the step in which adsorbed CH₂C(O)O and adsorbed O react to give adsorbed CHC(O)O and adsorbed OH on Rh(211) was studied in RPBE//rev-vdW-DF2, where its activation barrier from the separately adsorbed reactants equals 1.68 eV.
the aqueous cleavage of the Si-H bond of Si(OH)-H on an edge of a ten-atom cage cut from silicon and capped with H, as on a (100) face (a cluster model of silicon) by water (model with 3 extra explicit waters, reacting associatively in pure water) was studied in r2SCAN-D4/SMD//B3LYP-D4 (remark: this method missed its lab check), where its Gibbs energy of the reactant complex relative to the separated reactants (25 °C) equals 6.6 kJ/mol, its Gibbs energy of the intermediate relative to the separated reactants (adduct, 25 °C) equals 74.6 kJ/mol, its Gibbs energy of the second transition state relative to the separated reactants (Si-H breaks and 2 H transfers, 25 °C) equals 84.6 kJ/mol and its Gibbs energy of the product complex relative to the separated reactants (25 °C) equals -67.2 kJ/mol.
The cell's unreacted O-H bonds (4, held in place) around the step O-H* + SiCl4 → O-SiCl3* + HCl on amorphous SiO₂ slab bearing 4.1 OH per square nanometer of surface (A_cell = 1.5 nm²) was studied in PBEsol Born charges (remark: not checked against measurements; one small patch, and a learned potential made the glass; rough, from few k-points), where its summed infrared intensity of their stretches (before the step, field normal to the surface) equals 34 km/mol.
Within HSE06 on r2SCAN+rVV10 geometries, antipolar orthorhombic (Pbca) Hf₀.₅Zr₀.₅O₂ with Ge on 3.12% of cation sites and uncompensated O vacancies on 1.56% of O sites (zero external stress, random alloy modelled by one Zr₁₆Hf₁₅GeO₆₃ SQS) (remark: not checked against measurements) is found to have an energy relative to the polar Pca21 phase of -2.8 meV per formula unit.
EtOH adsorbed on bare monoclinic ZrO2(-111) (undissociated, 0.75 molecules/nm²) was studied in r2SCAN+rVV10, where its shortest bond from adsorbate O to surface Zr equals 2.25 Å, its shortest hydrogen bond (O-H···O, from the adsorbate's H to the acceptor) equals 1.51 Å and its largest change in O-H bond length on adsorption equals 0.077 Å.
a Ge dangling bond (backed by three Ge) with added Cl near the interface of HfO2 on Ge(001) (0.6 Å into the Ge from interface 2, the lower (001) face of Ge against HfO2) was studied in HISS (remark: one site in one model; the site was built around H, so may be tight; a lower structure may be missing; the passivant also bonds to other atoms; includes a wider rearrangement of the stack; not checked against measurements), where its passivation reaction energy (negative if exothermic) exchanging atoms with Cl2 molecules (Fermi level at mid-gap of Ge) equals -2.26 eV and its passivation reaction energy (negative if exothermic) from HCl, releasing 1/2 H2 (Fermi level at mid-gap of Ge) equals -1.24 eV.
Within DFT-HSE06, an O vacancy with added H near the interface of amorphous Al2O3 on β-Ga2O3(-201) (1.1 Å into the amorphous Al2O3 from interface 1) (remark: one site in one model; not checked against measurements) is found to have a binding energy (positive if bound) relative to a free H atom (charge +1 before and after) of 3.73 eV and a binding energy (positive if bound) relative to a free H atom (Fermi level at the CBM of β-Ga2O3) of 2.85 eV.
Within rev-vdW-DF2, an ordered monolayer of the amine C18H39N (R-NH2 → RNH2*, R = octadecyl) on bare Mo(110) surface (1-molecule cell, 3.58 molecules/nm²) (remark: not checked against measurements) is found to have a reaction energy per molecule (from the uncoated surface and the gas, negative if favourable) of -2.64 eV, a reaction energy per area (from the uncoated surface and the gas, negative if favourable) of -9.4 eV/nm² and a work function of the uncoated surface of 4.86 eV.
gaseous GeCl2(OH)⁻ (singlet, anion of: dichloro(hydroxo)germanium) was studied in ωB97X-D3(BJ), where its zero-point energy equals 0.418 eV, its lowest harmonic wavenumber equals 130 cm-1 and its highest harmonic wavenumber equals 3871 cm-1.
tetragonal (P42/nmc) HfO2 with Yb on 18.8% of the cation sites and compensating vacancies on 4.69% of the O sites (stress-free, one quasi-random Hf26Yb6O61 cell) was studied in DFT-PBEsol (remark: the same calculation in r2SCAN+rVV10 missed its lab check; the polar phase is strongly distorted; a more distorted form of the stress-free polar phase is lower; the tetragonal cell is distorted, and is tetragonal only on average; nearer to cubic than to tetragonal), where its energy relative to the polar Pca21 phase equals -36.1 meV per formula unit.
the gas-phase protolysis MoF6 + CH3OH → Mo(CH3O)F5 + HF was studied in transition-state theory with Eckart tunneling on r2SCAN-D4//ωB97X-D3(BJ) (remark: the same calculation in ωB97M-V missed its lab check on rates), where its log10 of the rate constant in cm³ molecule⁻¹ s⁻¹ (100 °C, high-pressure limit) equals -18.8, its log10 of the rate constant in cm³ molecule⁻¹ s⁻¹ (200 °C, high-pressure limit) equals -17.8, its log10 of the rate constant in cm³ molecule⁻¹ s⁻¹ (300 °C, high-pressure limit) equals -17.1 and its log10 of the rate constant in cm³ molecule⁻¹ s⁻¹ (400 °C, high-pressure limit) equals -16.6.
Within HSE06 on r2SCAN geometries, B on Si's site at the Si core of the basal 90° Shockley partial in hexagonal silicon carbide (SiC) (P6₃mc) (4H polytype, Burgers vector 1/3⟨1-100⟩, line along ⟨11-20⟩, glide plane (0001), core structure: glide set, with the double-period reconstruction, one defect per 12.3 Å of line) (remark: the same calculation in r2SCAN missed its lab check in Si) is found to have a binding energy to the dislocation (positive if they attract, Fermi level 0.6 eV above the valence band) of 2.93 eV and a binding energy to the dislocation (positive if they attract, Fermi level 2.91 eV above the valence band) of 0.60 eV.